PBE+D3(BJ) gives AlAs3GaIn2P (Pmm2) (remark: doubtful: it includes the strain energy of another functional's geometry) an energy of mixing from In2Ga2PAs3 and In2Al2PAs3 in the Pmm2 structure of 4.772 meV/atom.